Relaxed structures from a DFT study of Si on Ga's site next to a vacancy of Ga in GaN (P63mc)

They can include metastable forms and reference structures, such as a clean host or a free molecule. Learned potentials proposed many of the starting structures, and made any amorphous part.

A periodic cell (Ga148N150Si, net moment 2 μB), relaxed in r2SCAN:
299
Lattice="15.919 0 0 -7.9595 13.7863 0 0 0 15.5531" pbc="T T T"
Ga 3.175 1.846 0.005
Ga 6.362 1.842 0.003
Ga -0.046 1.88 0.022
Ga 9.555 1.861 0.019
Ga 1.573 4.618 0.005
Ga 4.77 4.596 -0.001
Ga 6.372 7.347 0
Ga 0.019 7.351 0.011
Ga 3.193 7.353 0.002
Ga 9.551 7.357 0
Ga -1.592 10.112 0.002
Ga 1.588 10.099 0.003
Ga 4.777 10.098 0.003
Ga 7.961 10.105 0.002
Ga 3.193 12.839 0.02
Ga 6.349 12.842 0.021
Ga -3.188 12.871 0.001
Ga 0.003 12.871 0
N -1.588 4.611 1.776
N 11.142 4.6 1.943
N -3.183 7.353 1.945
N -0.003 1.847 1.955
N 3.181 1.841 1.955
N 6.363 1.838 1.955
N 9.543 1.838 1.96
N 1.587 4.599 1.95
N 4.773 4.594 1.952
N 7.962 4.594 1.951
N 6.369 7.349 1.954
N 0.006 7.355 1.956
N 3.186 7.35 1.954
N 9.551 7.353 1.954
N -4.776 10.111 1.951
N -1.592 10.11 1.954
N 1.589 10.102 1.955
N 4.776 10.103 1.956
N 7.961 10.105 1.955
N 3.18 12.847 1.961
N 6.369 12.848 1.961
N -6.372 12.872 1.951
N -3.186 12.869 1.953
N -0.002 12.866 1.954
N 12.734 1.809 2.089
Ga 12.732 3.651 2.505
Ga 1.589 0.922 2.591
Ga 4.773 0.92 2.594
Ga 7.957 0.919 2.594
Ga 11.144 0.91 2.571
Ga 14.317 0.907 2.573
Ga -0.009 3.682 2.564
Ga 3.183 3.677 2.592
Ga 6.369 3.677 2.59
Ga 9.558 3.675 2.589
Ga -1.593 6.438 2.562
Ga 1.597 6.437 2.597
Ga 4.778 6.432 2.594
Ga 7.962 6.431 2.592
Ga 11.141 6.429 2.585
Ga -3.185 9.193 2.589
Ga -0.002 9.194 2.597
Ga 3.184 9.189 2.596
Ga 6.369 9.187 2.594
Ga 9.552 9.188 2.594
Ga 1.587 11.942 2.596
Ga 4.774 11.942 2.603
Ga 7.961 11.942 2.596
Ga -4.779 11.95 2.59
Ga -1.594 11.95 2.593
N 1.592 0.921 4.543
N 4.773 0.92 4.547
N 7.954 0.918 4.547
N 11.13 0.909 4.548
N 14.339 0.907 4.546
N -0.011 3.684 4.515
N 3.18 3.677 4.544
N 6.367 3.677 4.545
N 9.553 3.675 4.542
N 12.747 3.688 4.498
N -1.591 6.424 4.513
N 1.593 6.434 4.545
N 4.775 6.432 4.547
N 7.96 6.432 4.546
N 11.143 6.435 4.537
N -3.184 9.19 4.542
N -0.003 9.189 4.548
N 3.182 9.188 4.548
N 6.368 9.188 4.547
N 9.553 9.189 4.547
N -4.777 11.948 4.544
N -1.595 11.947 4.546
N 1.587 11.942 4.549
N 7.962 11.943 4.548
N 4.775 11.944 4.553
Ga 12.735 1.838 5.14
Ga -0.004 1.839 5.172
Ga 3.182 1.839 5.185
Ga 6.366 1.838 5.185
Ga 9.55 1.836 5.181
Ga -1.6 4.593 5.174
Ga 1.586 4.595 5.175
Ga 4.775 4.594 5.185
Ga 7.962 4.593 5.183
Ga 11.152 4.592 5.163
Ga -3.184 7.349 5.172
Ga -0.004 7.349 5.176
Ga 3.185 7.352 5.188
Ga 6.369 7.35 5.186
Ga 9.553 7.35 5.184
Ga -4.776 10.11 5.185
Ga -1.594 10.11 5.186
Ga 1.59 10.107 5.188
Ga 4.776 10.107 5.187
Ga 7.961 10.107 5.186
Ga -6.369 12.868 5.184
Ga -3.186 12.867 5.185
Ga -0.002 12.867 5.185
Ga 3.18 12.866 5.185
Ga 6.369 12.865 5.186
N 0 1.842 7.128
N 3.182 1.839 7.139
N 6.366 1.838 7.138
N 9.549 1.839 7.137
N 12.735 1.841 7.111
N -1.592 4.597 7.126
N 1.589 4.595 7.129
N 4.774 4.594 7.139
N 7.959 4.595 7.137
N 11.146 4.595 7.122
N -3.182 7.352 7.127
N -0.002 7.351 7.13
N 3.182 7.351 7.141
N 6.368 7.351 7.139
N 9.554 7.351 7.138
N -4.775 10.11 7.139
N -1.593 10.109 7.14
N 1.59 10.108 7.141
N 4.775 10.107 7.139
N 7.96 10.109 7.14
N -6.368 12.869 7.138
N -3.186 12.868 7.139
N -0.002 12.867 7.139
N 3.182 12.865 7.14
N 6.368 12.867 7.14
Ga 1.588 0.921 7.775
Ga 4.774 0.92 7.778
Ga 7.959 0.92 7.776
Ga 11.148 0.923 7.766
Ga 14.322 0.925 7.766
Ga -0.001 3.677 7.769
Ga 3.181 3.677 7.776
Ga 6.368 3.676 7.777
Ga 9.555 3.678 7.771
Ga 12.733 3.672 7.762
Ga -1.594 6.434 7.77
Ga 1.588 6.432 7.775
Ga 4.776 6.432 7.778
Ga 7.961 6.432 7.776
Ga 11.147 6.43 7.772
Ga -3.185 9.188 7.777
Ga -0.002 9.189 7.777
Ga 3.183 9.19 7.778
Ga 6.368 9.19 7.778
Ga 9.552 9.19 7.777
Ga -4.777 11.949 7.779
Ga -1.593 11.949 7.778
Ga 1.59 11.948 7.777
Ga 4.775 11.947 7.774
Ga 7.959 11.948 7.777
N 1.587 0.922 9.731
N 4.773 0.921 9.732
N 7.958 0.92 9.729
N 11.147 0.923 9.725
N 14.323 0.925 9.727
N 0 3.679 9.72
N 3.18 3.679 9.733
N 6.368 3.677 9.731
N 9.556 3.68 9.725
N 12.735 3.678 9.715
N -1.592 6.438 9.722
N 1.589 6.433 9.733
N 4.776 6.433 9.731
N 7.961 6.433 9.73
N 11.148 6.432 9.73
N -3.185 9.188 9.733
N -0.001 9.189 9.732
N 3.183 9.191 9.731
N 6.368 9.19 9.731
N 9.552 9.191 9.731
N -4.778 11.95 9.733
N -1.593 11.949 9.732
N 1.59 11.948 9.73
N 4.775 11.947 9.726
N 7.959 11.949 9.73
Ga -0.005 1.845 10.367
Ga 3.18 1.839 10.369
Ga 6.368 1.839 10.37
Ga 9.553 1.841 10.362
Ga 12.733 1.849 10.372
Ga -1.595 4.597 10.35
Ga 1.586 4.595 10.372
Ga 4.776 4.595 10.37
Ga 7.963 4.595 10.369
Ga 11.15 4.593 10.376
Ga -3.182 7.35 10.375
Ga -0.004 7.352 10.372
Ga 3.184 7.353 10.367
Ga 6.37 7.352 10.369
Ga 9.554 7.351 10.368
Ga -4.776 10.111 10.37
Ga -1.593 10.111 10.369
Ga 1.591 10.111 10.369
Ga 4.776 10.11 10.369
Ga 7.959 10.111 10.369
Ga -6.371 12.87 10.372
Ga -3.185 12.869 10.37
Ga 0 12.869 10.371
Ga 3.185 12.869 10.362
Ga 6.365 12.87 10.361
N 3.178 1.84 12.324
N 6.367 1.839 12.323
N 9.552 1.842 12.312
N -0.009 1.857 12.328
N 12.733 1.863 12.335
N -1.588 4.602 12.289
N 1.582 4.595 12.336
N 4.773 4.594 12.325
N 7.963 4.594 12.324
N 11.155 4.591 12.327
N -3.174 7.347 12.338
N -0.006 7.35 12.334
N 3.184 7.352 12.321
N 6.369 7.351 12.322
N 9.555 7.353 12.32
N -4.774 10.112 12.325
N -1.592 10.113 12.323
N 1.591 10.11 12.323
N 4.776 10.108 12.322
N 7.959 10.113 12.322
N -6.374 12.876 12.328
N -3.186 12.87 12.324
N 0.001 12.87 12.325
N 3.187 12.868 12.313
N 6.362 12.87 12.312
Ga 1.579 0.93 12.965
Ga 4.773 0.922 12.96
Ga 7.966 0.924 12.963
Ga 11.156 0.929 12.953
Ga 14.304 0.928 12.953
Ga -0.026 3.693 12.953
Ga 3.179 3.677 12.961
Ga 6.371 3.677 12.961
Ga 9.563 3.676 12.96
Ga 12.758 3.695 13.022
Ga -1.589 6.412 12.964
Ga 1.594 6.438 12.96
Ga 4.778 6.434 12.96
Ga 7.963 6.433 12.96
Ga 11.143 6.427 12.969
Ga -3.182 9.191 12.961
Ga -0.002 9.193 12.96
Ga 3.184 9.192 12.96
Ga 6.369 9.19 12.961
Ga 9.551 9.191 12.961
Ga 4.774 11.949 12.958
Ga -4.78 11.953 12.962
Ga -1.592 11.952 12.962
Ga 1.596 11.953 12.963
Ga 7.951 11.954 12.963
N 10.973 0.806 14.856
N 14.477 0.814 14.857
N 4.765 0.926 14.915
N 7.952 0.926 14.917
N 1.567 0.956 14.921
N 3.154 3.685 14.917
N 6.369 3.681 14.916
N 9.585 3.685 14.914
N 12.876 3.937 14.907
N 1.6 6.441 14.912
N 4.777 6.431 14.913
N 7.962 6.433 14.913
N 11.131 6.452 14.915
N -3.173 9.175 14.916
N -0.009 9.177 14.915
N 3.182 9.185 14.914
N 6.369 9.184 14.915
N 9.552 9.195 14.913
N -1.595 11.95 14.916
N 1.583 11.929 14.916
N 4.773 11.93 14.913
N 7.958 11.939 14.916
N -4.783 11.955 14.917
N -0.136 3.775 14.958
N -1.55 6.334 14.969
Si -1.622 4.62 15.525
Ga 11.204 4.588 15.544
Ga -3.189 7.333 15.549
Ga 7.978 4.596 15.55
Ga -4.775 10.109 15.551
Ga -6.383 12.883 15.551

A periodic cell (Ga148N150Si, charge -1, net moment 1 μB), relaxed in r2SCAN:
299
Lattice="15.919 0 0 -7.9595 13.7863 0 0 0 15.5531" pbc="T T T"
Ga 3.171 1.841 0.004
Ga 6.365 1.841 0.005
Ga 9.559 1.864 0.027
Ga 1.563 4.607 0.004
Ga 4.768 4.594 0.001
Ga 7.98 4.595 0
Ga 11.208 4.588 -0.001
Ga 0.02 7.35 0.012
Ga 6.372 7.347 0.002
Ga 3.193 7.351 0.003
Ga 9.552 7.356 0.003
Ga -1.59 10.111 0.004
Ga 1.593 10.101 0.003
Ga 4.783 10.106 0.001
Ga 7.963 10.108 0.002
Ga 3.209 12.842 0.022
Ga -3.188 12.872 0.001
Ga 0.008 12.871 0.001
N -1.59 4.614 1.776
N -0.009 1.844 1.946
N 11.139 4.605 1.949
N -3.184 7.354 1.948
N -6.371 12.871 1.948
N 3.181 1.84 1.956
N 6.362 1.838 1.957
N 9.54 1.84 1.964
N 1.585 4.599 1.95
N 4.772 4.594 1.954
N 7.961 4.594 1.954
N 6.368 7.349 1.956
N 0.005 7.356 1.958
N 3.185 7.35 1.956
N 9.55 7.355 1.958
N -4.775 10.111 1.952
N -1.592 10.111 1.956
N 1.59 10.104 1.956
N 4.776 10.104 1.956
N 7.961 10.104 1.957
N -3.186 12.869 1.954
N -0.002 12.867 1.956
N 3.18 12.853 1.962
N 6.368 12.854 1.952
N 12.715 1.826 2.088
Ga 14.278 0.93 2.547
Ga 12.725 3.626 2.514
Ga 1.574 0.925 2.58
Ga 4.77 0.921 2.594
Ga 7.96 0.92 2.596
Ga 11.168 0.931 2.576
Ga -0.017 3.672 2.553
Ga 3.179 3.675 2.59
Ga 6.369 3.676 2.591
Ga 9.562 3.675 2.592
Ga -1.594 6.431 2.561
Ga 1.595 6.434 2.595
Ga 4.778 6.432 2.594
Ga 7.962 6.432 2.593
Ga 11.141 6.428 2.588
Ga -3.185 9.193 2.59
Ga -0.001 9.194 2.597
Ga 3.186 9.191 2.594
Ga 6.369 9.19 2.592
Ga 9.55 9.191 2.594
Ga 1.594 11.949 2.595
Ga -4.783 11.953 2.586
Ga -1.593 11.952 2.593
Ga 4.781 11.952 2.593
Ga 7.951 11.952 2.585
N 1.592 0.922 4.538
N 4.772 0.92 4.548
N 7.95 0.918 4.55
N 14.342 0.906 4.545
N -0.013 3.686 4.511
N 3.18 3.678 4.544
N 6.365 3.678 4.547
N 9.551 3.677 4.547
N 12.744 3.706 4.518
N -1.591 6.428 4.515
N 1.593 6.435 4.545
N 4.775 6.432 4.548
N 7.959 6.433 4.548
N 11.141 6.44 4.542
N -3.184 9.191 4.544
N -0.003 9.19 4.549
N 3.182 9.188 4.548
N 6.367 9.188 4.547
N 9.552 9.191 4.548
N -4.777 11.949 4.543
N -1.595 11.948 4.548
N 1.585 11.941 4.549
N 4.773 11.944 4.55
N 7.961 11.943 4.544
N 11.116 0.905 4.563
Ga 12.734 1.841 5.114
Ga -0.011 1.837 5.164
Ga 3.177 1.838 5.181
Ga 6.364 1.838 5.186
Ga 9.55 1.835 5.186
Ga -1.601 4.595 5.176
Ga 1.581 4.593 5.171
Ga 4.773 4.594 5.185
Ga 7.963 4.593 5.184
Ga 11.154 4.595 5.169
Ga -3.184 7.349 5.172
Ga -0.004 7.349 5.175
Ga 3.184 7.352 5.187
Ga 6.368 7.352 5.186
Ga 9.552 7.353 5.185
Ga -4.777 10.111 5.184
Ga -1.594 10.111 5.186
Ga 1.59 10.108 5.187
Ga 4.776 10.111 5.183
Ga 7.959 10.111 5.183
Ga -6.373 12.871 5.178
Ga -3.188 12.868 5.184
Ga -0.001 12.868 5.185
Ga 3.18 12.868 5.186
Ga 6.369 12.872 5.178
N 0.002 1.844 7.125
N 3.182 1.839 7.137
N 6.364 1.839 7.14
N 9.546 1.841 7.143
N 12.734 1.842 7.103
N -1.59 4.6 7.13
N 1.59 4.596 7.127
N 4.774 4.594 7.14
N 7.958 4.596 7.139
N 11.142 4.598 7.129
N -3.182 7.353 7.129
N -0.002 7.352 7.131
N 3.182 7.35 7.141
N 6.367 7.351 7.14
N 9.553 7.352 7.14
N -4.775 10.111 7.139
N -1.593 10.11 7.141
N 1.59 10.107 7.141
N 4.775 10.105 7.137
N 7.96 10.108 7.137
N -6.368 12.869 7.134
N -3.186 12.868 7.14
N -0.003 12.867 7.14
N 3.181 12.862 7.142
N 6.368 12.865 7.137
Ga 1.585 0.922 7.772
Ga 4.772 0.921 7.778
Ga 7.959 0.92 7.778
Ga 11.151 0.924 7.761
Ga 14.32 0.926 7.757
Ga -0.001 3.676 7.767
Ga 3.179 3.677 7.776
Ga 6.368 3.676 7.779
Ga 9.555 3.679 7.774
Ga 12.734 3.669 7.757
Ga -1.593 6.434 7.773
Ga 1.588 6.431 7.775
Ga 4.776 6.432 7.779
Ga 7.961 6.432 7.778
Ga 11.147 6.43 7.776
Ga -3.185 9.188 7.778
Ga -0.001 9.189 7.778
Ga 3.184 9.191 7.778
Ga 6.368 9.191 7.777
Ga 9.551 9.191 7.778
Ga -1.593 11.949 7.779
Ga 1.591 11.949 7.778
Ga 4.776 11.947 7.771
Ga 7.958 11.95 7.774
Ga -4.779 11.95 7.778
N 1.589 0.921 9.726
N 4.774 0.921 9.732
N 7.958 0.919 9.731
N 11.149 0.922 9.72
N 14.326 0.924 9.716
N 0.002 3.679 9.717
N 3.18 3.678 9.732
N 6.368 3.677 9.733
N 9.555 3.68 9.728
N 12.736 3.677 9.711
N -1.592 6.439 9.724
N 1.589 6.432 9.733
N 4.776 6.432 9.732
N 7.961 6.433 9.732
N 11.149 6.433 9.732
N -3.184 9.188 9.735
N 0 9.188 9.734
N 3.183 9.189 9.731
N 6.369 9.189 9.73
N 9.553 9.19 9.731
N -4.778 11.95 9.733
N -1.593 11.949 9.733
N 1.589 11.947 9.73
N 4.775 11.943 9.72
N 7.962 11.947 9.724
Ga -0.006 1.843 10.368
Ga 3.178 1.837 10.372
Ga 6.368 1.838 10.373
Ga 9.556 1.839 10.361
Ga 12.74 1.846 10.374
Ga -1.594 4.594 10.35
Ga 1.585 4.592 10.374
Ga 4.775 4.593 10.372
Ga 7.965 4.594 10.373
Ga 11.153 4.59 10.377
Ga -3.181 7.349 10.379
Ga -0.004 7.35 10.375
Ga 3.183 7.352 10.369
Ga 6.37 7.353 10.37
Ga 9.555 7.351 10.371
Ga -4.777 10.111 10.372
Ga -1.592 10.111 10.371
Ga 1.593 10.111 10.372
Ga 4.777 10.111 10.37
Ga 7.96 10.113 10.371
Ga -6.373 12.871 10.374
Ga -3.186 12.869 10.372
Ga 0.002 12.869 10.373
Ga 3.188 12.869 10.359
Ga 6.366 12.87 10.36
N 3.18 1.839 12.324
N 6.369 1.837 12.325
N 9.554 1.84 12.309
N -0.002 1.859 12.314
N 12.742 1.857 12.325
N -1.586 4.601 12.286
N 1.582 4.595 12.336
N 4.773 4.593 12.326
N 7.965 4.593 12.326
N 11.157 4.589 12.327
N -3.173 7.346 12.341
N -0.006 7.349 12.336
N 6.37 7.349 12.323
N 3.184 7.351 12.322
N 9.556 7.351 12.322
N -4.773 10.111 12.326
N -1.591 10.112 12.325
N 1.592 10.109 12.325
N 4.776 10.104 12.321
N 7.961 10.109 12.321
N -6.373 12.875 12.326
N -3.185 12.869 12.325
N 0.003 12.869 12.327
N 3.189 12.864 12.306
N 6.362 12.859 12.296
Ga 11.169 0.929 12.941
Ga 1.572 0.931 12.974
Ga 4.773 0.922 12.964
Ga 7.971 0.924 12.965
Ga 14.321 0.914 12.999
Ga -0.028 3.685 12.957
Ga 3.178 3.674 12.963
Ga 6.371 3.676 12.964
Ga 9.568 3.673 12.961
Ga 12.763 3.681 13.024
Ga -1.589 6.406 12.969
Ga 1.594 6.435 12.963
Ga 4.778 6.432 12.962
Ga 7.965 6.432 12.963
Ga 11.145 6.422 12.973
Ga -3.182 9.189 12.965
Ga 0 9.192 12.963
Ga 3.187 9.191 12.963
Ga 6.371 9.191 12.963
Ga 9.55 9.19 12.964
Ga -4.783 11.954 12.965
Ga -1.59 11.953 12.965
Ga 1.602 11.954 12.965
Ga 4.781 11.951 12.958
Ga 7.946 11.956 12.971
N 10.953 0.798 14.837
N 14.427 0.831 14.851
N 4.773 0.926 14.917
N 7.956 0.927 14.919
N 1.582 0.957 14.923
N 3.155 3.685 14.918
N 6.37 3.68 14.918
N 9.586 3.686 14.915
N 12.87 3.961 14.898
N 1.601 6.437 14.915
N 4.778 6.43 14.914
N 7.962 6.432 14.915
N 11.13 6.454 14.919
N -3.171 9.175 14.918
N -0.006 9.178 14.917
N 3.185 9.184 14.916
N 6.371 9.18 14.916
N 9.555 9.189 14.915
N -1.591 11.95 14.918
N 1.588 11.931 14.918
N 4.779 11.928 14.909
N 7.966 11.92 14.916
N -4.779 11.954 14.917
N -0.139 3.774 14.955
N -1.548 6.338 14.971
Ga -0.102 1.837 15.55
Si -1.622 4.615 15.526
Ga -6.392 12.886 15.542
Ga 6.36 12.898 15.545
Ga -3.188 7.33 15.55
Ga -4.776 10.109 15.551

A periodic cell (Ga148N150Si, charge -2), relaxed in r2SCAN:
299
Lattice="15.919 0 0 -7.9595 13.7863 0 0 0 15.5531" pbc="T T T"
Ga 7.962 4.594 0.001
Ga 11.146 4.596 0.002
Ga 9.556 7.351 0.001
Ga -4.779 10.115 0
Ga -1.595 10.115 0.003
Ga 4.779 10.115 0.001
Ga 7.962 10.1 0.003
Ga -6.392 12.886 0.004
Ga -3.191 12.872 0.006
Ga -0.006 12.868 -0.001
Ga 3.184 12.865 0.002
Ga 6.381 12.852 0.013
N -0.016 1.82 1.777
N 3.178 1.831 1.949
N 6.363 1.838 1.95
N 12.735 1.837 1.949
N -1.6 4.593 1.948
N 9.552 1.837 1.953
N 4.788 4.599 1.952
N 7.967 4.596 1.958
N 11.141 4.596 1.958
N -3.183 7.352 1.954
N -0.007 7.363 1.954
N 3.192 7.362 1.952
N 6.372 7.355 1.956
N 9.554 7.353 1.957
N -4.778 10.112 1.955
N -1.598 10.116 1.96
N 1.591 10.112 1.952
N 4.781 10.116 1.958
N 7.962 10.108 1.957
N -6.374 12.868 1.953
N -3.187 12.864 1.96
N -0.003 12.868 1.955
N 3.184 12.867 1.956
N 6.368 12.859 1.96
N 1.595 4.596 2.136
Ga 0.037 3.704 2.518
Ga 3.155 3.704 2.548
Ga 1.593 6.399 2.544
Ga 1.589 0.934 2.553
Ga 4.764 0.926 2.581
Ga 7.952 0.922 2.585
Ga 11.142 0.919 2.589
Ga 14.329 0.92 2.561
Ga 6.358 3.682 2.582
Ga 9.551 3.678 2.593
Ga 12.742 3.683 2.585
Ga -1.576 6.43 2.58
Ga 4.764 6.428 2.58
Ga 7.957 6.433 2.59
Ga 11.148 6.433 2.591
Ga -3.182 9.188 2.589
Ga 0 9.182 2.583
Ga 3.182 9.18 2.581
Ga 6.365 9.186 2.591
Ga 9.553 9.189 2.594
Ga -1.595 11.949 2.594
Ga 1.588 11.943 2.588
Ga 4.772 11.944 2.596
Ga 7.96 11.943 2.596
Ga -4.777 11.951 2.591
N 1.577 0.923 4.514
N 4.775 0.914 4.541
N 7.959 0.919 4.544
N 11.143 0.919 4.544
N 14.331 0.917 4.516
N -0.03 3.647 4.525
N 6.376 3.675 4.543
N 9.553 3.675 4.549
N 12.727 3.675 4.541
N -1.593 6.432 4.543
N 4.778 6.435 4.545
N 7.962 6.434 4.547
N 11.143 6.433 4.548
N -3.187 9.191 4.547
N -0.005 9.199 4.545
N 3.187 9.2 4.543
N 6.369 9.193 4.548
N 9.551 9.191 4.549
N -4.779 11.949 4.546
N 7.959 11.945 4.547
N -1.594 11.95 4.55
N 1.591 11.951 4.546
N 4.775 11.951 4.55
N 3.211 3.662 4.552
N 1.59 6.464 4.553
Ga 1.59 4.594 5.091
Ga -0.005 1.844 5.179
Ga 3.181 1.845 5.167
Ga 6.363 1.84 5.178
Ga 9.55 1.838 5.184
Ga 12.739 1.84 5.172
Ga -1.587 4.587 5.169
Ga 4.773 4.592 5.177
Ga 7.958 4.594 5.182
Ga 11.144 4.594 5.184
Ga -3.178 7.349 5.181
Ga 6.363 7.35 5.18
Ga 0.006 7.353 5.176
Ga 3.177 7.353 5.175
Ga 9.552 7.351 5.185
Ga -4.775 10.111 5.186
Ga -1.591 10.11 5.182
Ga 1.591 10.108 5.178
Ga 4.773 10.109 5.183
Ga 7.959 10.108 5.187
Ga -6.371 12.876 5.173
Ga -3.185 12.87 5.182
Ga -0.001 12.869 5.183
Ga 3.181 12.867 5.185
Ga 6.368 12.87 5.176
N -0.003 1.832 7.133
N 3.18 1.831 7.127
N 6.367 1.837 7.134
N 9.551 1.837 7.14
N 12.736 1.836 7.13
N -1.596 4.595 7.129
N 1.588 4.593 7.091
N 4.78 4.596 7.136
N 7.961 4.595 7.138
N 11.144 4.594 7.14
N -3.186 7.354 7.137
N -0.006 7.356 7.136
N 3.187 7.357 7.135
N 6.372 7.355 7.135
N 9.552 7.353 7.14
N -4.776 10.111 7.14
N -1.594 10.112 7.138
N 1.591 10.112 7.135
N 4.777 10.112 7.138
N 7.96 10.112 7.142
N -6.369 12.867 7.129
N -3.186 12.867 7.138
N -0.001 12.868 7.14
N 3.183 12.868 7.141
N 6.367 12.869 7.132
Ga 1.592 0.92 7.771
Ga 4.77 0.923 7.775
Ga 7.956 0.92 7.78
Ga 11.145 0.921 7.78
Ga 14.327 0.92 7.776
Ga 0.009 3.684 7.755
Ga 3.172 3.681 7.754
Ga 6.364 3.677 7.775
Ga 9.551 3.677 7.78
Ga 12.741 3.676 7.778
Ga -1.591 6.43 7.773
Ga 1.591 6.422 7.754
Ga 4.774 6.434 7.77
Ga 7.958 6.433 7.777
Ga 11.146 6.433 7.779
Ga -3.183 9.19 7.778
Ga 0 9.188 7.775
Ga 3.182 9.188 7.775
Ga 6.366 9.189 7.778
Ga 9.552 9.19 7.78
Ga -1.594 11.948 7.779
Ga 1.59 11.946 7.78
Ga 4.776 11.948 7.779
Ga -4.778 11.951 7.777
Ga 7.959 11.952 7.777
N 1.59 0.915 9.718
N 4.773 0.921 9.727
N 7.957 0.92 9.734
N 11.146 0.921 9.736
N 14.323 0.917 9.726
N 0.001 3.677 9.708
N 3.178 3.676 9.712
N 6.369 3.674 9.725
N 9.552 3.676 9.732
N 12.739 3.672 9.733
N -1.595 6.428 9.723
N 1.592 6.429 9.71
N 4.779 6.436 9.716
N 7.961 6.433 9.73
N 11.144 6.433 9.731
N -3.184 9.19 9.732
N 0 9.193 9.725
N 3.183 9.194 9.725
N 6.367 9.192 9.73
N 9.552 9.191 9.733
N -1.595 11.949 9.732
N 1.591 11.948 9.733
N 4.778 11.95 9.733
N -4.78 11.95 9.733
N 7.959 11.951 9.734
Ga 0.002 1.846 10.354
Ga 3.176 1.845 10.372
Ga 6.36 1.842 10.378
Ga 9.55 1.839 10.375
Ga 12.741 1.839 10.382
Ga -1.578 4.592 10.38
Ga 1.589 4.595 10.385
Ga 4.768 4.597 10.364
Ga 7.955 4.594 10.374
Ga 11.148 4.593 10.374
Ga -3.177 7.349 10.374
Ga 0.004 7.347 10.366
Ga 3.181 7.347 10.365
Ga 6.363 7.349 10.372
Ga 9.552 7.35 10.373
Ga -4.774 10.111 10.374
Ga -1.589 10.108 10.375
Ga 1.591 10.104 10.377
Ga 4.771 10.106 10.374
Ga 7.958 10.109 10.371
Ga -6.369 12.876 10.378
Ga -3.186 12.873 10.375
Ga -0.002 12.867 10.375
Ga 3.182 12.866 10.374
Ga 6.367 12.872 10.378
N -0.001 1.834 12.288
N 3.164 1.828 12.313
N 6.357 1.84 12.328
N 9.552 1.836 12.328
N 12.747 1.833 12.343
N -1.578 4.588 12.326
N 1.581 4.59 12.321
N 4.779 4.604 12.295
N 7.96 4.594 12.323
N 11.148 4.592 12.323
N -3.182 7.351 12.325
N -0.009 7.354 12.297
N 3.193 7.353 12.296
N 6.373 7.355 12.321
N 9.554 7.352 12.324
N -4.776 10.114 12.327
N -1.592 10.112 12.323
N 1.591 10.107 12.325
N 4.776 10.112 12.324
N 7.96 10.111 12.323
N -6.373 12.875 12.338
N -3.187 12.871 12.324
N -0.002 12.868 12.326
N 3.183 12.867 12.326
N 6.368 12.876 12.336
Ga 1.572 0.942 12.958
Ga 4.752 0.933 12.979
Ga 7.949 0.923 12.968
Ga 11.147 0.918 12.967
Ga 14.355 0.934 12.971
Ga 0.026 3.663 13.028
Ga 3.174 3.692 13.015
Ga 6.347 3.687 12.977
Ga 9.551 3.679 12.967
Ga 12.752 3.685 12.977
Ga -1.574 6.426 12.964
Ga 1.593 6.425 13.016
Ga 4.766 6.429 12.962
Ga 7.957 6.431 12.966
Ga 11.149 6.431 12.965
Ga -3.179 9.189 12.965
Ga 0.001 9.171 12.977
Ga 3.18 9.17 12.977
Ga 6.364 9.187 12.965
Ga 9.553 9.189 12.963
Ga -1.597 11.948 12.967
Ga 1.588 11.94 12.968
Ga 4.774 11.946 12.966
Ga 7.959 11.945 12.965
Ga -4.776 11.955 12.965
N 4.745 0.894 14.925
N 7.955 0.922 14.92
N 11.166 0.92 14.92
N -0.186 3.407 14.895
N 3.325 3.605 14.853
N 6.399 3.686 14.92
N 9.558 3.677 14.917
N 12.716 3.682 14.921
N -1.583 6.407 14.913
N 4.787 6.442 14.908
N 7.968 6.438 14.918
N 11.146 6.435 14.917
N 1.59 6.605 14.855
N -3.191 9.191 14.919
N -0.028 9.218 14.92
N 3.21 9.222 14.92
N 6.375 9.195 14.917
N 9.554 9.19 14.915
N 7.961 11.936 14.917
N -4.799 11.967 14.92
N -1.603 11.954 14.918
N 1.591 11.953 14.919
N 4.789 11.967 14.918
N 14.433 0.926 14.972
N 1.438 0.984 14.957
Si -0.03 1.852 15.526
Ga 3.146 1.919 15.549
Ga 6.336 1.852 15.54
Ga 12.758 1.857 15.55
Ga -1.538 4.558 15.548
Ga 4.727 4.588 15.539
Ga 0.041 7.324 15.542
Ga 3.148 7.318 15.538
Ga 1.591 10.091 15.542
Ga 9.553 1.84 15.55
Ga -3.163 7.337 15.55
Ga 6.357 7.345 15.551
